First-principles data

[GGA-PBE] tetragonal Cs₂CuAlCl₆ in I-42m: calculated band-gap energy = 2.88 eV
[r2SCAN+rVV10] Cr2PoO6 in C2/c: net magnetic moment μ = 0.00 μ_B/atom
[r²SCAN] Li2CoFeO4 in I-4m2: net magnetic moment μ = 0.00 μ_B/atom
[r2SCAN+U] monoclinic Mn₂F₅ in C2/m: mean atomic volume = 13.3 Å³/atom
[r2SCAN+U] tetragonal Ra₁₁VO₁₃ in P4/mmm: calculated band-gap energy = 1.24 eV
[r2SCAN+rVV10] tetragonal Ba₂Cu₃O₄Cl₂ in I4/mmm: ρ = 4.79 g/cc, decomposition energy (negative if stable) = 14 meV atom⁻¹, E_coh = 4.62 eV/atom
[r2SCAN+rVV10] tetragonal BaMg₂As₂ in I4/mmm: mean sound velocity (Debye average) = 2.58 km s⁻¹, longitudinal sound velocity along the fastest direction = 5.00 km s⁻¹, slowest speed of sound in any crystal direction = 1.79 km s⁻¹, characteristic acoustic impedance of the polycrystalline material = 18.6 MRayl, Cahill minimum thermal conductivity κ_min at 300 K = 0.55 W/m·K
[r²SCAN] cubic NaTl₂InF₆ in Fm-3m: ρ = 6.78 g/cc, E_coh = 3.84 eV/atom